With r2SCAN+rVV10, we obtain for a free-standing (001) slab of polar orthorhombic (Pca21) ZrO$_2$ with 6 cation layers (P along c, adsorption of 1 NH$_2$⁻ on the P+ surface and 1 H⁺ on the P− surface per 27 Å²) (remark: not checked against measurements) a mean bond length of NH2 bound to 2 cations (at the polarization's positive face) of 2.36 Å, a mean Bader charge of NH2 bound to 2 cations (at the polarization's positive face) of -0.66 e, a mean bond length of O bound to 2 cations (at the polarization's positive face) of 1.99 Å, a mean Bader charge of O bound to 2 cations (at the polarization's positive face) of -1.29 e, a mean bond length of O bound to 4 cations (at the polarization's positive face) of 2.20 Å and a mean Bader charge of O bound to 4 cations (at the polarization's positive face) of -1.36 e.